| formula | space group | method | result |
|---|---|---|---|
| C15H13BrO4 | P-1 | r2SCAN+rVV10 | main component Vzz of the EFG tensor at Br 72.6 ×10²¹ V/m²; electric field gradient asymmetry η at the bromine nucleus 0.12; Br quadrupolar coupling constant CQ (absolute value) 542 MHz; highest-frequency Br NQR line 272 MHz |
| intermetallic Ir2CuGa | Fm-3m | r²SCAN | reflectance (λ = 450 nm) 48 %; reflectance (λ = 550 nm) 47 %; reflectance (λ = 633 nm) 47 %; reflectance (λ = 650 nm) 47 % |
| Ca3Pt2Sb3 (calcium platinum antimonide) | Cmcm | r²SCAN | ΔHf -1.1 eV/atom |
| MnSO4 | C2/c | r2SCAN+U | S–O nearest-neighbor distance 1.48 angstrom; Mn–O nearest-neighbor distance 2.11 angstrom |
| Na3AmCl6 (sodium americium chloride) | R3 | r2SCAN+rVV10 | magnetization 0.27 T |
| La2Y2S3 (lanthanum yttrium sulfide) | C2/m | r2SCAN+rVV10 | free-carrier plasma energy without interband screening 2.92 eV; lowest bare plasma energy over all polarisations 2.33 eV; ħω of the lowest plasmon 12.61 eV; −Re(ε)/Im(ε) at a wavelength of 633 nm 0.80; absorptance averaged over the solar spectrum in the opaque limit 45 %; visible light transmittance of a 10 nm film 55 % |
| NiAl2Cr3S8 | R3m | r²SCAN | compression modulus 95 GPa |
| tripotassium vanadate (K3VO4) | I-42m | HSE06 | calculated direct gap Eg^dir 5.26 eV; calculated band gap in the presence of spin-orbit coupling 5.19 eV |
| Br6H2Si | C2/c | HSE06 | calculated direct gap Eg^dir 5.32 eV; calculated band gap in the presence of spin-orbit coupling 5.23 eV |
| InPO4·H2O | P-1 | r2SCAN + spin-orbit coupling | spin splitting of the valence band 0.00 meV; valence-band spin-splitting constant 0.00 eV Å; conduction-band spin splitting Δc 0.00 meV; SOC-induced spin-splitting parameter α (conduction band) 0.00 eV Å |
| intermetallic LaAu2Zn4 | P42/mnm | r²SCAN | main component Vzz of the EFG tensor at La 6.48 ×10²¹ V/m²; electric field gradient asymmetry η at the lanthanum nucleus 0.38; La quadrupolar coupling constant CQ (absolute value) 32.3 MHz; highest-frequency La NQR line 6.82 MHz; main component Vzz of the EFG tensor at Zn 3.45 ×10²¹ V/m²; electric field gradient asymmetry η at the zinc nucleus 0.18 |
| C12H12Cl2N2Zn | P21/m | r2SCAN+rVV10 shifted to the HSE06 gap | n (λ = 589 nm, E at 20° to a) 1.60; refractive index at 589 nm at 39° to the c axis 1.91; refractive index n along [010] at λ = 589 nm 2.06 |